First-principles data

Formula  Space group  Case  Method  Remark  Result
interstitial H in amorphous In-Al-Zn-O with an In:Al:Zn atomic ratio of 3:1:2  -  averaged across sites, EF at the CBM, relative to half the H₂ energy  HSE06 (relaxed in HSE06)  a learned potential made the glass; not checked against measurements; some of its traps are shallow in r2SCAN, and may ionise in a larger cell  defect formation energy, q = -1 0.44 eV
a-In-Al-O (In:Al = 2:1) containing an H_i defect  -  site mean  HSE  a learned potential made the glass; not checked against measurements; only 6 of 12 sites gave a value; in r2SCAN it would probably ionise first at most sites; a larger cell would probably lower r2SCAN's barrier at some sites  ΔE‡ of the lowest-barrier hop from H on metal to hydroxyl, defect charge -1 1.07 eV
a-Si₃N₄ surface at coverages of 4.3 nm⁻² for NH₂ and 4.3 nm⁻² for NH  -  etch step (*N)3Si(NH2) + HF(g) + NH3(g) → (*N)3SiF + NH3(g) + NH3(g) (HF replacing NH2, with NH3 as the proton's relay), scission of the 1.72 Å bond at the Si with starting Si-N bonds of 1.72, 1.75, 1.77 and 1.77 Å, in-plane cell area 1.16 nm²  transition-state theory on r²SCAN+rVV10  this method missed its lab check on barriers; its edge-sharing tetrahedra may be unusually reactive; one patch of a glass that a learned potential made; one site of one small amorphous model; the barrier may be largely the molecule's release from another site; the surface is metastable, as it has a lower form  common logarithm of the rate coefficient in s⁻¹ for crossing the barrier from the adsorbed state at 25 °C -9.5; common logarithm of the rate coefficient in s⁻¹ for crossing the barrier from the adsorbed state at 250 °C 0.1
tungsten silicide  I4/mmm, no. 139  Y incorporated on the Si sublattice  PBEsol on r²SCAN geometries  not checked against measurements; may not be converged with the cell's size  heat of solution of yttrium (references: bulk Y and bulk Si) 3.54 eV
amorphous oxide of Ga and Zn in the atomic ratio 5:1  -  O atom (bonded to 3 Ga at 1.84 to 1.97 Å), quenched structure 6, no defects  LAK on r²SCAN geometries  such values missed their lab check; a learned potential made the glass  oxygen-17 quadrupolar coupling C_Q 6.01 MHz
substitutional C on an O site near the amorphous HfO₂/amorphous InGaZnO₄ interface  -  a-InGaZnO₄ side of interface 1, d = 6.7 Å  HISS  one site in one model; one charge is only metastable; the glass itself may hold the carrier; a nearby site is lower; a lower state of another sort isn't counted; includes a wider rearrangement of the stack; the same calculation in HSE06 missed its lab check  +4/+3 trap level above the valence band edge of amorphous InGaZnO₄ 4.39 eV
amorphous In-Ga-Zn oxide (In:Ga:Zn = 1:1:2)  -  O atom (bonded to 1 In, 1 Ga and 2 Zn; 2.50 Å from the defect) at an O vacancy holding two H (charge 0; as two H on metals; the missing O was bonded to 1 In, 1 Ga and 2 Zn; nearest metals In at 2.1 Å, Zn at 2.1 Å, Zn at 2.1 Å, Ga at 2.5 Å and Zn at 3.4 Å)  HSE06 on r²SCAN geometries  such values missed their lab check; a learned potential made the glass  oxygen-17 quadrupolar coupling C_Q -2.82 MHz
the aqueous cleavage of the Si-N bond of Si(NHSiH3)(NH2)2-NH2 (a cluster model of silicon nitride) by H3PO4  -  3 further explicit waters, etchant at 1 mol/L, associative path  ωB97M-V/SMD//B3LYP-D4  this method missed its lab check  Gibbs free energy of the second intermediate (adduct) relative to the separated reactants at 25 °C -16.3 kJ/mol
elementary step H₂O* ⟶ OH* + H* on a Ru(101̄5) surface precovered with 4-isopropyltoluene at 0.6 nm⁻²  -  1.69 nm² cell, cymene: p-cymene  rev-vdW-DF2  this method missed its lab check on clean surfaces' barriers; the search may have missed a lower arrangement of the layer; any barrier to entering the layer is left out  ETS − E(gas-phase reactant) -0.13 eV
phenol adsorbed on Si(111), with one H on each top Si atom  -  adsorbed as the whole molecule, 0.87 per square nanometre  r²SCAN+rVV10  -  sum of the net atomic Bader charges over the adsorbate 0.00 e; vacuum energy level shift on adsorption 0.03 eV
bare TiC(100) surface  -  ordered monolayer of the thiol C18H38S (R-SH → RS* + ½ H2, R = octadecyl), areal density 3.57 nm⁻², 1-molecule supercell  BEEF-vdW on rev-vdW-DF2 geometries  not checked against measurements  monolayer formation energy per molecule from the uncoated substrate and the vapor (negative values favorable) -1.67 eV; surface work function prior to functionalisation 4.65 eV
single Ag atom adsorbed on monolayer MoSe₂  -  -  transition-state theory on r²SCAN+rVV10  this method missed its lab check on barriers; only a scale, as the barrier is under 3 kT  hopping rate per path in the easiest direction at 25 °C 4.8e+10 s⁻¹; hopping rate per path in the easiest direction at 100 °C 8.7e+10 s⁻¹; hopping rate per path in the easiest direction at 250 °C 1.7e+11 s⁻¹; hopping rate per path in the easiest direction at 400 °C 2.5e+11 s⁻¹
gaseous BMe3(SMe2)⁻  -  doublet, in loosely held pieces, anion of: (dimethyl sulfide)trimethylboron  ωB97X-D3(BJ)  the ion is at best metastable  d_min(B–C) 1.636 Å; r(B-S) 1.988 Å
boron nitride  F4̄3m, no. 216  interstitial Au, at the energy minimum of the migration path  r²SCAN  not checked against measurements  lowest principal value of the elastic dipole tensor for q = +1, EF = E_VBM (positive = expansive) 47.2 eV; intermediate principal value of the force dipole tensor (elastic dipole, positive for dilation of the crystal) in the +1 charge state, EF at the valence band top 49.8 eV; maximum eigenvalue of the elastic dipole tensor Pij for q = +1 and EF = E_VBM (positive = expansive) 83.6 eV
wurtzite gallium mononitride  P6₃mc, no. 186  Mn–Li defect pair (Mn_{Ga}–Li_{Ga}), charge -2, spin 2, about Cs symmetry, nucleus: Ga with 4 N at 1.91 to 1.95 Å, 3.22 Å from the atom with the most spin  PBEsol on HSE06 geometries  -  CQ(⁶⁹Ga) -7.40 MHz; Voronoi spin population of the atom 0.012 electrons
hydroxyl-terminated wurtzite ZnO(0001) with bridging OH at a surface density of 5.6 nm⁻²  -  Cl atom (in Cl4Ta; bonded to Ta; Cl-Ta 2.42 Å) of reacted TaCl5 (split into Cl4Ta (on O and Zn) and Cl (on Zn)), adsorbate coverage of 0.92 per nm²  HSE06 ΔSCF on r²SCAN+rVV10 geometries  its lab check passed, but had no case like this; the slab has an unscreened polarization field; the slab's own field lowers the top's lines by roughly 0.2 eV against the substrate's; other products may be lower  Cl 2p3/2 core-level binding energy (CLBE, from the surface's pre-adsorption vacuum level, aligned to one measured peak) 201.21 eV